DFT results

| crystal | space group | case | theory | E$_{surf}$ [J/m²] |
|---|---|---|---|---|
| Ta$_2$W$_2$O$_{11}$(0001) surface | R-3m, rhombohedral | top layer O, then W | r2SCAN+rVV10 | 0.3 |